Relaxed structures from a DFT study of interstitial O near the interface of Al2O3 on GaN(0001)

They can include metastable forms and reference structures, such as a clean host or a free molecule. Learned potentials proposed many of the starting structures, and made any amorphous part.

A periodic cell (Al52Ga75H4N75O80, charge +1, net moment 1 μB), relaxed in r2SCAN:
286
Lattice="11.4785 0 0 -0.4415 11.47 0 -0.3313 -0.3754 23.6772" pbc="T T T"
N 0.793 10.118 0.026
N 8.721 2.485 0.108
N 2.543 3.996 0.06
N 11.025 4.766 0.086
N 6.957 8.566 0.149
N 6.53 0.19 0.228
N 0.314 1.702 0.186
N 4.673 6.284 0.19
N 1.648 7.076 0.243
N 3.896 9.375 0.186
N 10.068 7.892 0.262
N 9.15 10.894 0.273
N 7.384 5.386 0.473
Ga 5.101 1.449 0.681
Ga 2.141 2.196 0.695
Ga 2.533 10.637 0.743
Ga 8.302 0.724 0.847
Ga 10.464 3.022 0.779
Ga 7.227 3.504 0.81
Ga 4.297 4.464 0.77
Ga 1.279 5.232 0.79
Ga 9.893 6.098 0.845
Ga 3.419 7.601 0.824
Ga 0.357 8.416 0.831
Ga 5.652 9.862 0.827
Ga 10.958 11.353 0.797
Ga 6.339 6.93 0.92
Ga 8.677 9.098 0.892
N 5.158 1.439 2.67
N 2.094 2.207 2.666
N 10.481 2.978 2.724
N 4.29 4.495 2.729
N 1.211 5.268 2.733
N 9.595 6.018 2.726
N 2.521 10.624 2.706
N 10.937 11.38 2.736
N 8.274 0.691 2.773
N 7.362 3.682 2.754
N 6.472 6.827 2.825
N 3.405 7.573 2.76
N 0.329 8.338 2.762
N 8.702 9.094 2.809
N 5.631 9.866 2.761
Ga 7.804 5.497 3.348
Ga 6.49 0.194 3.378
Ga 3.406 0.935 3.353
Ga 0.34 1.7 3.363
Ga 8.723 2.464 3.414
Ga 5.59 3.201 3.386
Ga 2.527 3.975 3.372
Ga 10.933 4.741 3.403
Ga 4.705 6.277 3.411
Ga 1.646 7.051 3.402
Ga 10.038 7.821 3.409
Ga 3.85 9.366 3.382
Ga 0.779 10.119 3.409
Ga 9.167 10.888 3.407
Ga 6.938 8.606 3.455
N 6.502 0.185 5.322
N 3.405 0.935 5.306
N 0.33 1.694 5.315
N 5.616 3.222 5.325
N 2.518 3.984 5.323
N 10.923 4.751 5.34
N 7.832 5.517 5.298
N 4.729 6.289 5.343
N 1.642 7.043 5.342
N 10.042 7.806 5.343
N 3.851 9.359 5.327
N 0.765 10.105 5.345
N 9.167 10.882 5.348
N 8.728 2.464 5.351
N 6.95 8.6 5.378
Ga 11.374 -0.084 5.997
Ga 8.27 0.675 5.983
Ga 5.166 1.441 5.968
Ga 2.086 2.199 5.981
Ga 10.497 2.962 5.992
Ga 7.389 3.738 5.963
Ga 4.289 4.498 5.953
Ga 1.207 5.263 5.997
Ga 9.589 6.022 5.974
Ga 6.513 6.796 5.958
Ga 3.407 7.574 5.969
Ga 0.326 8.321 5.996
Ga 8.732 9.097 5.995
Ga 5.613 9.878 5.982
Ga 2.525 10.628 5.982
N -0.092 -0.099 7.945
N 8.275 0.666 7.928
N 5.16 1.447 7.905
N 2.081 2.197 7.935
N 10.505 2.953 7.942
N 7.398 3.739 7.908
N 4.299 4.51 7.885
N 9.591 6.019 7.916
N 6.528 6.814 7.897
N 3.409 7.576 7.907
N 0.331 8.31 7.941
N 8.752 9.091 7.934
N 5.616 9.886 7.921
N 2.516 10.626 7.923
N 1.202 5.26 7.958
Ga 8.724 2.451 8.546
Ga 5.619 3.23 8.516
Ga 2.555 3.977 8.543
Ga 4.754 6.303 8.494
Ga 6.963 8.617 8.524
Ga 3.847 9.364 8.549
Ga 6.495 0.205 8.579
Ga 3.408 0.927 8.585
Ga 0.332 1.664 8.626
Ga 10.891 4.748 8.584
Ga 7.827 5.528 8.565
Ga 1.662 7.056 8.581
Ga 10.051 7.786 8.591
Ga 0.773 10.082 8.614
Ga 9.18 10.88 8.591
N 5.617 3.248 10.442
N 4.771 6.324 10.411
N 6.469 0.26 10.526
N 3.387 0.919 10.534
N 8.733 2.453 10.479
N 2.593 3.973 10.494
N 7.803 5.534 10.522
N 10.058 7.753 10.537
N 6.976 8.669 10.452
N 3.844 9.375 10.482
N 9.203 10.888 10.532
N 0.328 1.628 10.609
N 10.869 4.744 10.554
N 1.69 7.028 10.558
N 0.788 10.017 10.572
Ga 7.384 3.718 11.043
Ga 1.219 5.214 10.996
Ga 10.471 2.927 11.137
Ga 4.366 4.561 11.065
Ga 6.499 6.87 11.074
Ga 3.48 7.589 11.09
Ga 8.762 9.11 11.095
Ga 5.62 9.926 11.07
Ga 8.269 0.674 11.187
Ga 5.115 1.525 11.187
Ga 2.105 2.207 11.166
Ga 0.329 8.235 11.248
Ga 2.525 10.605 11.201
Ga 9.528 6.02 11.27
Ga -0.522 11.268 11.299
H 8.314 0.626 12.72
O 1.141 5.016 12.826
O 6.58 7.389 12.836
O 7.316 3.345 12.861
O 4.8 4.799 12.898
O 3.883 7.517 12.888
O 9.073 8.963 12.92
O 5.324 10.011 12.882
O 4.697 1.985 12.972
O 1.833 2.419 12.996
O 10.418 2.997 13.072
O 9.038 6.136 13.124
O 0.231 7.844 13.147
O -0.251 10.701 13.091
O 2.552 10.822 13.077
Al 5.619 3.33 13.735
Al 8.14 7.671 13.657
Al 0.555 3.565 13.77
Al 5.296 8.399 13.804
Al 8.747 2.893 13.864
Al 4.048 6.073 13.908
Al 0.867 6.375 13.914
Al 4.148 10.907 13.955
Al 10.573 9.189 14.065
Al 1.141 11.113 14.288
Al 2.945 2.361 14.399
O 8.688 1.332 14.748
O -0.254 5.238 14.812
O 2.448 6.202 14.752
O 6.973 8.631 14.848
Al 9.375 5.74 14.89
O 5.578 0.471 14.991
O 4.141 3.614 14.962
O 4.252 9.428 14.974
O 8.987 4.028 15.145
O 5.09 6.865 15.065
O 9.669 7.633 15.087
O 3.113 0.72 15.176
O 0.465 0.764 15.178
O 6.673 2.971 15.201
O 0.73 9.599 15.217
O 9.462 10.25 15.216
O 1.439 3.117 15.305
Al 10.186 0.505 15.358
Al 7.058 1.175 15.576
O 7.552 5.957 15.641
Al 7.975 9.649 15.931
Al 6.516 7.328 16.115
Al 7.48 4.225 16.236
Al 4.537 0.851 16.481
Al 2.455 6.517 16.492
Al 0.688 1.996 16.597
Al -0.099 5.099 16.605
O 7.275 11.098 16.559
Al 4.323 3.97 16.679
Al 4.095 9.178 16.662
O 10.373 1.479 16.812
O 9.772 5.831 16.916
O 0.771 6.56 16.88
O 2.625 8.23 16.858
Al 0.991 9.07 16.873
Al 9.637 7.622 16.994
O 7.988 8.28 17.073
O 6.177 1.457 17.194
O 3.844 2.375 17.268
O 5.917 4.527 17.289
O 5.351 8.073 17.345
O 3.236 5.226 17.406
O 10.775 8.916 17.422
O 0.09 3.591 17.469
O 4.006 10.771 17.462
O 8.53 3.819 17.727
Al 9.564 2.448 18.001
Al 7.159 0.375 18.069
O 1.547 1.419 18.117
O 1.564 9.855 18.464
Al 9.115 5.363 18.607
O 8.512 1.19 18.751
Al 3.311 2.318 18.947
O 9.71 7.201 18.97
Al 5.08 7.691 19.049
Al 5.89 4.643 19.073
Al 10.29 9.331 19.092
Al 1.552 -0.013 19.185
Al 0.352 3.469 19.333
O 5.923 10.817 19.258
O -0.613 11.041 19.288
O 2.178 3.687 19.352
O 10.74 4.959 19.414
Al 2.957 5.331 19.368
O 4.685 6.013 19.401
O 3.757 8.82 19.436
O 8.701 10.131 19.375
Al 4.111 10.662 19.357
O 10.591 2.21 19.46
O 1.694 6.644 19.467
O 3.417 0.609 19.598
O 7.531 5.239 19.571
Al 1.95 8.454 19.642
Al 9.886 0.523 19.676
O 4.853 3.304 19.671
Al -0.184 6.668 19.791
O 6.49 8.12 19.936
Al 7.124 9.704 19.865
O 0.111 8.504 20.064
O 1.589 -0.268 21.12
O 6.736 2.08 21.348
O 0.571 3.618 21.281
O 3.111 5.125 21.301
O 3.989 10.627 21.332
O 9.342 0.654 21.413
O 9.006 3.836 21.43
Al 7.693 5.169 21.375
O 3.436 2.288 21.537
Al 5.261 2.957 21.537
O 10.771 6.311 21.537
O 2.034 8.659 21.468
O 5.919 4.81 21.631
O 8.033 6.959 21.641
O 7.246 9.769 21.641
Al 3.175 0.464 21.658
O 10.041 9.286 21.735
Al 2.266 3.64 21.839
O 4.837 7.643 21.758
Al 0.48 9.613 21.751
Al 8.353 2.153 21.878
Al 10.637 4.502 21.859
Al 6.629 8.08 21.868
Al 4.522 5.897 22.009
Al 3.663 9.006 22.002
Al 9.638 7.549 22.102
Al 8.771 10.494 22.127
H -0.038 1.306 22.842
H 6.227 -0.21 22.884
H 1.324 6.731 22.9
O 8.12 5.154 23.335
N 3.06 0.507 23.638
N 5.198 2.819 23.657

A periodic cell (Al52Ga75H4N75O80), relaxed in r2SCAN:
286
Lattice="11.4785 0 0 -0.4415 11.47 0 -0.3313 -0.3754 23.6772" pbc="T T T"
N 5.607 3.231 0.009
N 7.859 5.486 0.048
N 0.793 10.068 0.034
N 2.543 3.983 0.076
N 6.533 0.159 0.241
N 8.76 2.447 0.153
N 4.735 6.252 0.177
N 6.953 8.54 0.153
N 3.894 9.353 0.179
N 0.328 1.663 0.257
N 1.671 7.025 0.266
N 10.043 7.82 0.287
N 9.152 10.876 0.286
N 10.945 4.726 0.49
Ga 5.161 1.472 0.689
Ga 2.151 2.187 0.722
Ga 7.372 3.726 0.705
Ga 2.539 10.618 0.742
Ga 4.318 4.451 0.764
Ga 9.543 6.019 0.82
Ga 6.544 6.736 0.775
Ga 3.47 7.562 0.818
Ga 0.341 8.332 0.835
Ga 5.66 9.814 0.824
Ga 10.966 11.307 0.812
Ga 8.292 0.713 0.863
Ga 10.454 2.915 0.918
Ga 1.288 5.222 0.887
Ga 8.679 9.071 0.881
N 5.181 1.426 2.677
N 2.109 2.187 2.697
N 7.4 3.71 2.701
N 4.307 4.473 2.728
N 6.528 6.768 2.737
N 2.536 10.608 2.709
N 8.28 0.67 2.792
N 10.491 2.921 2.844
N 1.256 5.246 2.825
N 9.611 5.997 2.775
N 3.433 7.551 2.758
N 0.353 8.308 2.773
N 8.719 9.071 2.808
N 5.642 9.837 2.763
N 10.95 11.347 2.757
Ga 5.639 3.2 3.346
Ga 6.5 0.164 3.376
Ga 3.429 0.918 3.353
Ga 0.362 1.658 3.406
Ga 8.706 2.454 3.424
Ga 2.562 3.95 3.404
Ga 10.947 4.729 3.415
Ga 7.838 5.483 3.379
Ga 4.758 6.259 3.364
Ga 1.677 7.035 3.422
Ga 10.056 7.786 3.401
Ga 6.951 8.551 3.407
Ga 3.865 9.343 3.374
Ga 0.793 10.088 3.409
Ga 9.173 10.862 3.409
N 6.507 0.163 5.326
N 3.417 0.916 5.313
N 5.635 3.207 5.307
N 7.838 5.498 5.33
N 4.75 6.274 5.319
N 3.858 9.34 5.327
N 0.346 1.666 5.355
N 8.719 2.447 5.37
N 2.538 3.959 5.355
N 10.934 4.733 5.367
N 1.657 7.03 5.366
N 10.054 7.791 5.351
N 6.956 8.572 5.351
N 0.776 10.084 5.352
N 9.173 10.863 5.357
Ga 4.312 4.484 5.942
Ga 8.273 0.656 5.984
Ga 5.178 1.429 5.957
Ga 2.101 2.177 5.998
Ga 10.498 2.942 5.991
Ga 7.391 3.722 5.976
Ga 1.218 5.244 6
Ga 9.601 6.008 5.978
Ga 6.52 6.78 5.958
Ga 3.426 7.552 5.962
Ga 0.334 8.304 6.001
Ga 8.734 9.073 5.982
Ga 5.624 9.853 5.966
Ga 2.535 10.609 5.979
Ga 10.939 11.359 6.006
N 8.273 0.65 7.934
N 5.159 1.437 7.903
N 10.5 2.936 7.95
N 7.394 3.725 7.924
N 4.304 4.498 7.883
N 9.591 6.006 7.926
N 6.527 6.802 7.902
N 3.414 7.56 7.909
N 8.749 9.075 7.93
N 5.617 9.871 7.914
N 2.516 10.611 7.926
N -0.092 -0.118 7.956
N 2.083 2.182 7.953
N 1.202 5.246 7.969
N 0.331 8.297 7.952
Ga 5.615 3.216 8.52
Ga 2.558 3.967 8.541
Ga 4.756 6.288 8.494
Ga 6.962 8.604 8.52
Ga 3.849 9.35 8.543
Ga 6.49 0.192 8.572
Ga 3.41 0.91 8.585
Ga 0.326 1.65 8.623
Ga 8.72 2.435 8.551
Ga 10.888 4.733 8.582
Ga 7.827 5.516 8.566
Ga 1.663 7.042 8.579
Ga 10.048 7.773 8.591
Ga 0.774 10.067 8.619
Ga 9.177 10.862 8.588
N 5.601 3.239 10.45
N 4.765 6.313 10.414
N 6.452 0.254 10.525
N 3.376 0.906 10.537
N 8.716 2.44 10.489
N 2.582 3.968 10.498
N 7.795 5.522 10.528
N 10.048 7.741 10.541
N 6.969 8.66 10.451
N 3.834 9.369 10.48
N 9.195 10.877 10.53
N 0.311 1.62 10.608
N 10.856 4.732 10.556
N 1.682 7.02 10.563
N 0.78 10.008 10.581
Ga 7.369 3.708 11.046
Ga 1.205 5.206 10.996
Ga 10.453 2.916 11.14
Ga 4.353 4.554 11.07
Ga 6.494 6.861 11.073
Ga 3.473 7.582 11.082
Ga 8.754 9.101 11.093
Ga 5.612 9.917 11.06
Ga 8.256 0.657 11.187
Ga 5.096 1.52 11.193
Ga 2.089 2.197 11.153
Ga 0.318 8.226 11.248
Ga 2.515 10.595 11.21
Ga 9.519 6.009 11.277
Ga -0.532 11.264 11.298
H 8.29 0.584 12.716
O 1.083 5.017 12.828
O 6.583 7.376 12.835
O 7.277 3.346 12.867
O 4.763 4.801 12.91
O 3.885 7.528 12.879
O 9.064 8.967 12.92
O 5.325 10 12.875
O 4.641 2.011 12.973
O 1.798 2.408 12.977
O 10.38 2.997 13.08
O 9.031 6.127 13.138
O 0.201 7.85 13.147
O -0.262 10.722 13.096
O 2.544 10.819 13.092
Al 5.578 3.34 13.75
Al 8.141 7.67 13.661
Al 0.523 3.559 13.755
Al 5.302 8.387 13.798
Al 8.705 2.911 13.877
Al 4.021 6.088 13.903
Al 0.814 6.377 13.919
Al 4.146 10.871 13.946
Al 10.559 9.212 14.066
Al 1.117 11.126 14.314
Al 2.93 2.353 14.367
O 8.622 1.329 14.719
O 2.413 6.224 14.716
O -0.289 5.248 14.845
O 6.954 8.627 14.838
Al 9.34 5.738 14.919
O 5.519 0.487 14.975
O 4.104 3.599 14.985
O 4.265 9.417 14.975
O 5.07 6.867 15.058
O 9.625 7.64 15.094
O 3.043 0.733 15.199
O 0.404 0.75 15.217
O 6.63 2.98 15.209
O 8.938 4.033 15.168
O 0.693 9.596 15.208
O 9.425 10.273 15.206
O 1.412 3.105 15.265
Al 10.116 0.534 15.368
Al 7.007 1.18 15.567
O 7.518 5.959 15.665
Al 7.947 9.651 15.917
Al 6.488 7.334 16.122
Al 7.412 4.235 16.26
Al 2.43 6.574 16.444
Al 4.489 0.856 16.481
Al 0.61 2.047 16.537
O 7.235 11.097 16.534
Al -0.119 5.187 16.644
O 10.276 1.64 16.746
Al 4.252 3.972 16.708
Al 4.092 9.182 16.665
O 0.72 6.705 16.793
O 2.614 8.267 16.834
Al 0.943 9.03 16.863
O 9.737 5.858 16.963
Al 9.6 7.655 17.008
O 7.945 8.294 17.068
O 6.144 1.444 17.184
O 3.823 2.35 17.319
O 5.857 4.525 17.327
O 3.188 5.289 17.343
O 5.328 8.06 17.355
O 10.72 8.975 17.408
O 3.992 10.772 17.449
O 0.189 3.686 17.461
O 8.438 3.864 17.756
Al 9.443 2.478 18.03
Al 7.111 0.344 18.056
O 1.284 1.484 18.189
O 1.54 9.877 18.44
O 8.451 1.174 18.742
Al 9 5.413 18.662
O 9.673 7.305 18.961
Al 3.643 2.354 19.095
Al 0.661 3.027 19.108
Al 5.923 4.655 19.139
Al 5.062 7.666 19.065
Al 10.236 9.327 19.102
Al 1.513 -0.012 19.199
O 2.426 3.643 19.191
Al 2.899 5.353 19.33
Al 4.068 10.642 19.347
O 5.881 10.794 19.252
O -0.654 11.039 19.322
O 10.512 2.238 19.425
O 4.637 5.984 19.394
O 1.625 6.652 19.398
O 3.728 8.802 19.41
O 8.651 10.149 19.356
O 3.382 0.612 19.539
O 10.561 4.992 19.471
Al 1.919 8.462 19.625
Al 9.839 0.526 19.676
O 5.092 3.189 19.718
O 7.496 5.296 19.673
Al -0.242 6.715 19.784
O 6.478 8.105 19.946
Al 7.091 9.7 19.881
O 0.103 8.539 20.046
O 0.711 3.476 20.889
O 1.588 -0.276 21.124
Al 10.617 4.404 21.222
O 3.018 5.142 21.282
O 3.95 10.616 21.306
O 9.349 0.635 21.421
O 6.739 1.948 21.477
O 3.463 2.292 21.499
O 8.875 3.836 21.474
O 10.785 6.327 21.493
O 2.022 8.639 21.452
Al 5.322 2.92 21.63
O 5.809 4.766 21.585
O 7.235 9.759 21.648
Al 3.163 0.461 21.69
Al 7.596 5.141 21.657
O 8.015 6.921 21.732
O 4.813 7.625 21.738
O 10.023 9.249 21.741
Al 2.213 3.631 21.839
Al 0.463 9.588 21.753
Al 8.37 2.126 21.942
Al 6.622 8.064 21.892
Al 4.458 5.876 21.99
Al 3.646 8.99 21.999
Al 9.642 7.494 22.134
Al 8.769 10.473 22.141
H 6.248 -0.22 22.896
H -0.073 1.341 22.917
O -0.369 3.97 22.85
H 1.312 6.626 22.923
N 3.089 0.511 23.653

A periodic cell (Al52Ga75H4N75O80), relaxed in r2SCAN:
286
Lattice="11.4785 0 0 -0.4415 11.47 0 -0.3313 -0.3754 23.6772" pbc="T T T"
N 0.792 10.091 0.048
N 8.717 2.451 0.094
N 2.511 4 0.078
N 10.915 4.777 0.14
N 6.969 8.513 0.146
N 6.526 0.161 0.232
N 0.312 1.687 0.199
N 4.745 6.25 0.182
N 3.898 9.349 0.183
N 1.662 7.051 0.255
N 10.043 7.833 0.304
N 9.143 10.878 0.288
N 7.81 5.447 0.614
Ga 5.134 1.467 0.669
Ga 2.14 2.188 0.701
Ga 2.542 10.619 0.745
Ga 8.29 0.715 0.848
Ga 10.445 3 0.787
Ga 7.302 3.617 0.762
Ga 4.299 4.454 0.764
Ga 1.208 5.227 0.803
Ga 3.458 7.561 0.816
Ga 0.335 8.368 0.842
Ga 5.667 9.813 0.816
Ga 10.954 11.331 0.803
Ga 9.663 6.033 0.937
Ga 6.462 6.802 0.922
Ga 8.678 9.072 0.899
N 5.17 1.439 2.665
N 2.098 2.197 2.674
N 10.484 2.971 2.738
N 7.374 3.702 2.745
N 4.295 4.486 2.729
N 1.216 5.255 2.748
N 2.534 10.618 2.71
N 10.942 11.371 2.746
N 8.277 0.689 2.778
N 3.418 7.556 2.758
N 0.345 8.333 2.779
N 8.711 9.085 2.825
N 5.64 9.852 2.758
N 9.641 6.03 2.869
N 6.488 6.811 2.851
Ga 3.419 0.931 3.345
Ga 6.493 0.183 3.367
Ga 0.34 1.692 3.365
Ga 8.717 2.47 3.406
Ga 5.613 3.204 3.369
Ga 2.536 3.969 3.368
Ga 10.948 4.735 3.435
Ga 7.834 5.5 3.386
Ga 4.723 6.267 3.408
Ga 1.656 7.04 3.401
Ga 10.059 7.824 3.443
Ga 3.86 9.351 3.373
Ga 0.79 10.113 3.407
Ga 9.168 10.882 3.406
Ga 6.945 8.59 3.454
N 6.505 0.177 5.319
N 3.411 0.929 5.304
N 0.335 1.685 5.322
N 5.624 3.216 5.32
N 2.526 3.975 5.327
N 7.836 5.509 5.339
N 4.734 6.28 5.349
N 1.648 7.035 5.349
N 3.855 9.349 5.325
N 8.73 2.459 5.353
N 10.938 4.734 5.378
N 10.052 7.814 5.381
N 6.956 8.593 5.385
N 0.773 10.1 5.35
N 9.172 10.877 5.353
Ga 4.296 4.488 5.949
Ga 11.379 -0.091 5.997
Ga 8.274 0.671 5.976
Ga 5.172 1.437 5.959
Ga 2.091 2.192 5.978
Ga 10.5 2.949 6.001
Ga 7.393 3.73 5.968
Ga 1.218 5.253 6.006
Ga 9.6 6.018 5.981
Ga 6.516 6.79 5.964
Ga 3.413 7.564 5.967
Ga 0.338 8.318 6.005
Ga 8.735 9.095 6.003
Ga 5.617 9.87 5.975
Ga 2.533 10.623 5.976
N 8.278 0.659 7.924
N 5.162 1.44 7.901
N 2.083 2.19 7.936
N 7.401 3.729 7.916
N 4.3 4.501 7.885
N 9.595 6.013 7.929
N 6.527 6.807 7.906
N 3.411 7.568 7.91
N 8.752 9.086 7.945
N 5.616 9.877 7.917
N 2.519 10.62 7.923
N -0.089 -0.105 7.951
N 10.507 2.941 7.955
N 1.207 5.252 7.972
N 0.337 8.304 7.952
Ga 8.724 2.441 8.548
Ga 5.62 3.222 8.511
Ga 2.558 3.966 8.548
Ga 4.755 6.293 8.493
Ga 6.962 8.61 8.524
Ga 3.849 9.357 8.545
Ga 6.497 0.196 8.567
Ga 3.409 0.921 8.582
Ga 0.337 1.657 8.632
Ga 10.892 4.74 8.586
Ga 7.829 5.521 8.563
Ga 1.665 7.049 8.585
Ga 10.054 7.78 8.593
Ga 0.777 10.076 8.615
Ga 9.181 10.875 8.589
N 5.616 3.242 10.435
N 4.767 6.313 10.413
N 6.473 0.245 10.511
N 3.386 0.913 10.533
N 8.729 2.443 10.482
N 2.589 3.963 10.502
N 7.8 5.526 10.523
N 10.057 7.746 10.542
N 6.973 8.66 10.453
N 3.841 9.368 10.48
N 9.202 10.882 10.532
N 0.332 1.623 10.62
N 10.865 4.736 10.558
N 1.686 7.021 10.563
N 0.786 10.011 10.575
Ga 7.38 3.711 11.041
Ga 1.216 5.206 10.998
Ga 10.466 2.918 11.137
Ga 4.364 4.55 11.064
Ga 6.496 6.861 11.072
Ga 3.477 7.581 11.085
Ga 8.759 9.102 11.091
Ga 5.618 9.917 11.064
Ga 8.266 0.663 11.184
Ga 5.127 1.51 11.17
Ga 2.109 2.2 11.189
Ga 2.523 10.601 11.198
Ga 9.523 6.013 11.272
Ga 0.327 8.229 11.251
Ga -0.525 11.262 11.298
H 8.298 0.61 12.717
O 1.119 5.015 12.827
O 6.567 7.382 12.834
O 4.749 1.928 12.948
O 7.302 3.343 12.857
O 4.776 4.777 12.903
O 3.87 7.508 12.884
O 9.06 8.958 12.916
O 5.316 10.004 12.875
O 1.82 2.43 13.022
O 10.395 2.987 13.071
O 9.023 6.129 13.124
O -0.266 10.696 13.089
O 2.537 10.822 13.074
O 0.218 7.841 13.152
Al 5.594 3.299 13.727
Al 8.127 7.668 13.657
Al 0.513 3.578 13.778
Al 5.279 8.391 13.801
Al 8.722 2.883 13.861
Al 4.029 6.065 13.904
Al 0.844 6.369 13.921
Al 4.14 10.908 13.935
Al 10.555 9.185 14.065
Al 1.123 11.116 14.288
Al 2.858 2.371 14.476
O 8.659 1.323 14.748
O 2.429 6.193 14.749
O -0.28 5.213 14.8
O 6.952 8.629 14.843
Al 9.345 5.729 14.895
O 5.545 0.458 15.003
O 4.107 3.586 14.96
O 4.225 9.425 14.959
O 8.958 4.016 15.14
O 5.073 6.859 15.054
O 9.652 7.627 15.078
O 3.065 0.717 15.183
O 0.43 0.767 15.169
O 6.643 2.959 15.197
O 0.709 9.607 15.215
O 9.432 10.241 15.209
O 1.376 3.126 15.336
Al 10.154 0.493 15.357
Al 7.027 1.168 15.581
O 7.52 5.943 15.635
Al 7.948 9.644 15.936
Al 6.495 7.322 16.113
Al 7.446 4.212 16.24
Al 4.505 0.837 16.484
Al 2.419 6.501 16.492
Al 0.637 1.971 16.619
Al -0.134 5.061 16.601
Al 4.057 9.171 16.647
O 7.249 11.096 16.565
Al 4.298 3.953 16.682
O 10.339 1.434 16.828
O 2.583 8.221 16.842
O 9.74 5.817 16.882
O 0.736 6.521 16.865
Al 0.967 9.095 16.877
Al 9.628 7.616 16.99
O 7.968 8.264 17.059
O 6.142 1.454 17.193
O 3.793 2.357 17.247
O 5.884 4.51 17.294
O 5.312 8.068 17.323
O 3.192 5.198 17.393
O 10.752 8.929 17.407
O 0.012 3.555 17.484
O 3.967 10.76 17.456
O 8.51 3.801 17.71
Al 9.561 2.446 18.008
Al 7.133 0.386 18.077
O 1.524 1.39 18.109
O 1.533 9.852 18.467
Al 9.079 5.364 18.573
O 8.49 1.193 18.756
Al 3.244 2.302 18.924
O 9.707 7.207 18.914
Al 5.025 7.692 19.028
Al 5.827 4.636 19.096
Al 10.251 9.309 19.092
Al 1.517 -0.028 19.204
O 5.885 10.84 19.259
O -0.645 11.023 19.296
Al 0.288 3.486 19.381
O 2.112 3.675 19.355
O 10.688 4.966 19.387
Al 2.909 5.317 19.373
O 4.623 6.016 19.368
O 3.707 8.817 19.421
O 8.665 10.121 19.369
Al 4.076 10.657 19.361
O 10.574 2.19 19.478
O 7.492 5.249 19.502
O 1.652 6.634 19.455
O 3.377 0.603 19.603
O 4.774 3.273 19.626
Al 1.909 8.443 19.649
Al 9.854 0.505 19.683
Al -0.225 6.66 19.799
O 6.406 8.167 19.908
Al 7.082 9.726 19.879
O 0.079 8.493 20.064
O 1.562 -0.281 21.136
O 6.692 2.04 21.321
O 0.509 3.654 21.314
O 3.07 5.127 21.303
Al 7.647 5.21 21.298
O 3.958 10.611 21.326
O 9.312 0.631 21.413
O 8.947 3.815 21.43
O 8.09 7.101 21.372
Al 5.229 2.942 21.506
O 5.845 4.771 21.469
O 10.756 6.297 21.541
O 2.012 8.644 21.471
O 3.396 2.289 21.553
Al 3.152 0.457 21.669
O 7.211 9.784 21.651
O 4.828 7.623 21.75
O 10.038 9.274 21.772
Al 0.454 9.595 21.775
Al 8.311 2.135 21.866
Al 2.22 3.647 21.858
Al 10.549 4.511 21.929
Al 6.642 8.066 21.851
Al 4.512 5.877 21.993
Al 3.65 8.984 21.998
Al 9.608 7.516 22.138
Al 8.755 10.473 22.142
H 6.234 -0.239 22.887
H -0.048 1.293 22.855
H 1.322 6.705 22.912
O 7.882 5.594 22.998
N 3.073 0.504 23.648
N 5.24 2.851 23.651
